Computed values

With PBEsol, with HSE06's band energies, we obtain for Tb2H4Se (R-3m, No. 166) an n-type Seebeck coefficient magnitude predicted by that model for 10¹⁸ carriers/cm³ of 490 μV/K and a m*_DOS (electrons, HSE06 bands) of 1.85 m_e.